Computed values

lone Ru adatom on pristine Si(100) (asymmetric dimers, p(2×2) periodicity), surface reaction allowed; r2SCAN+rVV10 (remark: this method missed its lab check; an atom lies within the surface; it reacts with the surface, and a lower structure may well be missing); binding energy against the free atom (positive if bound) 7.48 eV
Bi monomer on the bare WC(0001) surface with W termination, before reaction with the surface; r2SCAN+rVV10 (remark: this method missed its lab check); binding energy against the free atom (positive if bound) 4.18 eV